Computed values

| formula | space group | case | method | remark | result |
|---|---|---|---|---|---|
| Cu2SnP | R-3m | - | r2SCAN meta-GGA | - | magnetization M 0.00 Bohr magnetons per atom |
| pyrochlore Nd2Ir2O7 | - | - | r²SCAN, by a search for non-collinear orders | 4f moments left out | M_tot (noncollinear) 1.99 μB per formula unit |
| Mg7Ni3O10 | Fdd2 | ion: O, by: vacancy, directions: 1 | a learned potential (on structures that it relaxed and DFT didn't) | - | diffusion barrier of oxygen vacancies along the easiest route, computed with a machine-learning force field (MLFF) 0.61 eV |
| ScPd6Sn (100) surface | P4/mmm | - | r2SCAN meta-GGA | - | γ_surf 1.50 J m-2 |
| GdSc22CrTe12Se24 | Pm | - | HSE06 hybrid DFT | - | calculated bandgap 1.20 eV |
| Pt2PbSb (001) surface | Pmmn | - | DFT (PBEsol) | - | γ_surf 0.64 J m-2 |
| Tl4UO5 | I4/m | - | r2SCAN meta-GGA | - | bulk modulus B_0 41 GPa |
| Pt19Ag6Au5B4 | Pm | - | r2SCAN meta-GGA | - | bulk modulus B_0 200 GPa |
| GeOsS | P2_12_12_1 | - | r²SCAN+rVV10 | - | calculated density 10.29 g/cm^3; energy above the convex hull of competing phases -31 meV atom⁻¹; cohesive energy 5.58 eV atom⁻¹ |
| CsSc2O2N | P-3m1 | - | r²SCAN+rVV10 | - | magnetization M 0.00 Bohr magnetons per atom |
| LiTi2N3 | Fddd | - | r2SCAN meta-GGA | - | formation energy -1.60 eV atom⁻¹ |
| Li4MgIn2GeTe2S6 | P2 | - | r²SCAN+rVV10 | - | magnetization M 0.00 Bohr magnetons per atom |